Simulation summary

Crystal; Symmetry; Case; Functional; Remark; Result
K2CO3; P21/c; (011) surface; r2SCAN+rVV10; perhaps lowered by a distortion; surface formation energy 0.5 J/m2
O1 Zr2; Pbcn; (1 2 1) facet; the study of adsorption in HSE06+D4 (starting from r2SCAN's structures); -; ΔE_H* (HSE06+D4) -1.40 eV
N4 Ta1 Zr3; R-3m; neutral V_N defect; r²SCAN; -; net moment change per monovacancy (ΔM_vac) 0.00 Bohr magnetons
Ga2 Ge1 Se1; I-42d; -; the study of doping limits (r2SCAN, against HSE06's band edges); -; "n-type doping limit below the conduction band minimum 0.15 eV; p-type doping limit above the VBM 0.14 eV"
Fe1 Hf4 N2; Cmcm; -; r²SCAN; -; formation energy from the elements -1.2 eV per atom
ilmenite-type magnesium metagermanate; -; (10-14) facet; r²SCAN; -; surface formation energy 1.4 J/m2
Al3 Si1 Y2; R-3m; -; r²SCAN; -; atomic volume 19 Å3/atom
As1 Ho1 O6 Ra2; Fm-3m; -; r²SCAN; -; formation energy from the elements -2.8 eV per atom
Be15 O16 Ru1; Cm; -; r²SCAN; -; "maximum local magnetic moment 1.14 Bohr magnetons; μ0M 0.00 T; energy advantage of parallel spin alignment over the best alternative arrangement -2 meV per magnetic atom"
Cr3Si-type triniobium aluminide; -; H_i defect; r²SCAN; -; "interstitial hydrogen binding energy 0.43 eV; excess volume of the cell with one added H atom over the pristine cell 3.2 Å^3; change in total cell magnetisation on addition of one hydrogen atom 0.00 Bohr magnetons"
U2ScNi9; R3m; (01-12) surface; r²SCAN; -; surface formation energy 2.1 J/m2
BiSc15W16N48; R3; -; r2SCANh; -; "calculated band gap with SOC 1.57 eV; mass per unit volume 8.05 g cm⁻³; signed distance to the hull of all other phases (positive above) 86 meV/atom"
Pb8Zr5Ti3O24; Pm; -; HSE06 with spin-orbit coupling; -; "Eg (HSE06+SOC) 3.35 eV; HSE06 spin splitting at the valence band maximum 13 meV; HSE06 k-linear spin-splitting coefficient at the VBM 0.38 eV Å; HSE06 Rashba fraction of the VBM spin texture 81 %; fraction of the valence-band-edge spin texture along a single axis (HSE06) 89 %; HSE06-calculated overall uniaxial share of spin polarisation at the valence band edge 89 %"
Co1 Fe1 Si2; P21; (1 0 0) facet; r²SCAN; -; vacuum work function 4.6 eV
Zr6MnTe2; P-62m; -; r²SCAN; -; atomic volume 22 Å3/atom
CaCu5-type NdPt5; -; (0001) facet, slab: large; BEEF-vdW, on RPBE's structures; -; BEEF-vdW oxygen adsorption energy E_ads 0.26 eV